protolytic elimination of CH$_{4}$ from Sn(CH$_{3}$)$_{2}$Cl$_{2}$ + HCl to form Sn(CH$_{3}$)Cl$_{3}$ in the gas phase / r2SCAN-D4//ωB97X-D3(BJ) (remark: the same calculation in ωB97M-V missed its lab check on activation energies) / singlet TS enthalpy relative to isolated reactants (T = 298 K) 92.1 kJ/mol
protolytic elimination of HN(CH$_{3}$)$_{2}$ from SiH$_{3}$N(CH$_{3}$)$_{2}$ + H$_{2}$O$_{2}$ to form SiH$_{3}$OOH in the gas phase / ωB97M-V//ωB97X-D3(BJ) / ratio of the Eckart tunneling-corrected to the uncorrected rate constant for the highest TS at 100 °C 1.9 / ratio of the Eckart tunneling-corrected to the uncorrected rate constant for the highest TS at 200 °C 1.5 / ratio of the Eckart tunneling-corrected to the uncorrected rate constant for the highest TS at 300 °C 1.3 / ratio of the Eckart tunneling-corrected to the uncorrected rate constant for the highest TS at 400 °C 1.2